First-principles data

r²SCAN with half a core hole gives an O atom (neighbours Zn at 1.90 Å (which has 4 O), Zn at 1.99 Å (4 O), In at 2.14 Å (6 O), In at 2.42 Å (6 O)) in amorphous In-Ga-Zn oxide (In:Ga:Zn = 3:2:1) (defect-free, quenched sample 7, 1 eV broadening, energy scale calibrated to ZnO's measured peak) (remark: not checked against measurements; a learned potential made the glass) an O K-edge absorption cross section at the 1st of 3 peaks of 1.07 Mb, a σ_abs at O K-edge peak 2 of 3 of 0.84 Mb and an O K-edge XANES intensity at the top of peak 3 of 3 (as a cross section) of 0.72 Mb.
r²SCAN with half a core hole predicts that an O atom (neighbours Zn at 1.94 Å (which has 4 O), Zn at 1.95 Å (4 O), Zn at 2.09 Å (5 O), In at 2.15 Å (5 O)) in amorphous In-Zn oxide (In:Zn = 1:5) (defect-free, quenched sample 4, 1 eV broadening, energy scale calibrated to ZnO's measured peak) (remark: not checked against measurements; a learned potential made the glass) has an O K-edge absorption cross section at the 1st of 3 peaks of 0.83 Mb, a σ_abs at O K-edge peak 2 of 3 of 1.09 Mb and an O K-edge XANES intensity at the top of peak 3 of 3 (as a cross section) of 0.59 Mb.
r²SCAN with half a core hole gives an O atom (neighbours In at 2.07 Å (which has 5 O), In at 2.09 Å (6 O), In at 2.09 Å (6 O)) in amorphous indium-gallium oxide (1:1 In:Ga) (undefected host, quenched structure no. 8, broadening width 1 eV, energies corrected to reproduce the experimental peak in ZnO) (remark: not checked against measurements; a learned potential made the glass) an O K-edge absorption cross section at the 1st of 2 peaks of 1.16 Mb and a σ_abs at O K-edge peak 2 of 2 of 0.86 Mb.
LAK with a full core hole on r²SCAN geometries predicts that an O atom (neighbours Ga at 1.84 Å (which has 4 O), Zn at 1.92 Å (4 O), Zn at 2.01 Å (4 O)) in amorphous gallium-zinc oxide (1:1 Ga:Zn) (undefected host, quenched structure no. 6, broadening width 1 eV, energies corrected to reproduce the experimental peak in ZnO) (remark: not checked against measurements; a learned potential made the glass) has an O K-edge absorption cross section at the 1st of 2 peaks of 0.83 Mb and a σ_abs at O K-edge peak 2 of 2 of 1.08 Mb.